DFT results

Formula, Space group, Theory, Result
SrPtAsO₆, "P312, #149", DFT (r2SCAN), magnetisation 0.097 T; spin polarisation at Fermi level -99 %
C₇H₁₅B₁₀CoS₂, "P1̄, #2", r²SCAN+rVV10, magnetisation 0.033 T
CrNi₁₂Zn₃, "P4/mmm, #123", DFT (r2SCAN), magnetisation 0.17 T; spin polarisation at Fermi level -72 %
Ca₅Sb₂, "C2/c, #15", r²SCAN+rVV10, magnetisation 0.098 T; spin polarisation at Fermi level 84 %